First-principles data

compound & space group & functional & remark & bulk elastic modulus [GPa] \\
\hline
Cs2Na2OIBr & I4mm & PBEsol & - & 13 \\
AlNNb$_2$ & R$\bar{3}$m & SevenNet-0 (machine-learned potential) & doubtful: it relaxed to a cell whose proportions differ from the given one's by over 8% & 193 \\